Computed values

With HSE06@PBE, we obtain for AlInZnO₄ (No. 74) a calculated band-gap energy of 3.53 eV.
With optB88-vdW, we obtain for Pb4S2SeTe (P2/m) (-0.5% biaxial strain in the (001) plane) a calculated band-gap energy of 0.37 eV.
With MS2, we obtain for Ga₂InP₃ (No. 44) a calculated band-gap energy of 1.78 eV.
Calculations on Sn₂Ge₃SiN₈ (No. 6) (+2% biaxial strain in the (001) plane) with GLLB-SC yield a calculated band-gap energy of 2.37 eV.